First-principles data

crystal & space group & system & functional & remark & result \\
\hline
In$_2$BiF & #129 & biaxial ε$_∥$ = -2.4%, (001) plane & r2SCAN+rVV10 & - & D(E) averaged from about 0.2 eV below to about 0.2 eV above E$_F$ 0.242 states/eV per atom \\
KGdCr$_2$O$_6$ & #123 & - & SCAN & - & D(E) averaged from about 0.2 eV below to about 0.2 eV above E$_F$ 0.308 states/eV per atom; spin polarization around the Fermi energy 100 %; largest on-site spin moment 6.842 μ_B \\
Au$_3$Li & #221 & - & optB88-vdW & doubtful & D(E) averaged from about 0.2 eV below to about 0.2 eV above E$_F$ 0.271 states/eV per atom; ⟨v$_F$⟩ 9.074 10⁵ m/s \\
TaVS$_5$ & #38 & - & PBEsol & - & D(E) averaged from about 0.2 eV below to about 0.2 eV above E$_F$ 0.549 states/eV per atom; spin polarization around the Fermi energy 32.45 %; largest on-site spin moment 0.765 μ_B \\
ordered Hf$_{0.75}$Ti$_{0.25}$N & #65 & biaxial ε$_∥$ = -1%, (100) plane & r²SCAN & - & D(E) averaged from about 0.2 eV below to about 0.2 eV above E$_F$ 0.343 states/eV per atom; energy difference ΔE with respect to the unstrained lattice 4.183 meV per atom; mean in-plane normal stress in the tension-positive convention -5.841 GPa \\
HfNbO4 & P-4m2, no. 115 & -1.5% strain applied along the [100] axis & WC & - & D(E) averaged from about 0.2 eV below to about 0.2 eV above E$_F$ 0.646 states/eV per atom \\
Al$_4$PbSi & #160 & - & vdW-DF-cx & - & D(E) averaged from about 0.2 eV below to about 0.2 eV above E$_F$ 0.444 states/eV per atom \\
CrMn$_2$GaN & #123 & - & rSCAN & doubtful & D(E) averaged from about 0.2 eV below to about 0.2 eV above E$_F$ 0.573 states/eV per atom; spin polarization around the Fermi energy -7.36 %; largest on-site spin moment 2.683 μ_B \\
ordered Sn$_{0.25}$Si$_{0.25}$Ge$_{0.5}$ & #160 & - & WC & doubtful & D(E) averaged from about 0.2 eV below to about 0.2 eV above E$_F$ 0.054 states/eV per atom \\
PtNiGeSi & Pmc21 & +1% biaxial strain in the (001) plane & vdW-DF-C09 & - & D(E) averaged from about 0.2 eV below to about 0.2 eV above E$_F$ 0.267 states/eV per atom \\
HfSnSe$_2$Te$_2$ & - & 2D form, biaxial in-plane strain ε = +3% & RPBE & - & D(E) averaged from about 0.2 eV below to about 0.2 eV above E$_F$ 0.262 states/eV per atom \\
alpha-ditantalum carbide & - & biaxial ε$_∥$ = +2%, (0001) plane & LAK & - & D(E) averaged from about 0.2 eV below to about 0.2 eV above E$_F$ 0.227 states/eV per atom; ⟨v$_F$⟩ 5.220 10⁵ m/s \\
AlCu & #166 & +1.5% axial strain along [0001] at fixed cross-section & TPSS & - & D(E) averaged from about 0.2 eV below to about 0.2 eV above E$_F$ 0.326 states/eV per atom; ⟨v$_F$⟩ 9.412 10⁵ m/s \\
B2 PdIn & - & -2% [110] uniaxial strain & LDA & - & D(E) averaged from about 0.2 eV below to about 0.2 eV above E$_F$ 0.355 states/eV per atom; ⟨v$_F$⟩ 10.23 10⁵ m/s \\
IrRh & #123 & biaxial ε$_∥$ = -2.25%, (001) plane & vdW-DF-cx & - & D(E) averaged from about 0.2 eV below to about 0.2 eV above E$_F$ 1.072 states/eV per atom; ⟨v$_F$⟩ 6.272 10⁵ m/s; energy difference ΔE with respect to the unstrained lattice 29.09 meV per atom; mean in-plane normal stress in the tension-positive convention -15.34 GPa \\
AgS$_3$ & #229 & - & PBEsol & doubtful & D(E) averaged from about 0.2 eV below to about 0.2 eV above E$_F$ 0.434 states/eV per atom; ⟨v$_F$⟩ 7.188 10⁵ m/s \\